{"compound": "rhombohedral As4Ga4SZn", "space_group": "R3m", "method": "r2SCAN+rVV10", "theoretical VBM–CBM gap [eV]": 1.09}
{"compound": "tetragonal AgPd", "space_group": "I41/amd", "method": "TM", "theoretical VBM–CBM gap [eV]": 0.00}
{"compound": "rhombohedral MgO2Zn", "space_group": "R3m", "system": "+3.6% biaxial strain parallel to (10-10), zero out-of-plane strain", "method": "r²SCAN", "theoretical VBM–CBM gap [eV]": 1.95, "experiment": "Mg0.5Zn0.5O (alloy): band gap 4.5 eV (film)"}
{"compound": "trigonal CSiVZr", "space_group": "P-3m1", "method": "HSE06", "theoretical VBM–CBM gap [eV]": 0.00}